First-principles data

compound, case, functional, remark, "E(+1/-1) − EV, with EV of InP [eV]"
interstitial hydrogen near the interface of an Al2O3 layer on In-terminated InP(001), "0.7 Å into the amorphous Al2O3 from interface 2, the lower cation-terminated (001) face of InP against Al2O3, bonded to 1 O at charge +1, bonded to 1 In at charge -1", HISS, one site in one model; one charge is only metastable; includes a wider rearrangement of the stack; its depth differs with its charge; the same calculation in HSE06 missed its lab check, 2.06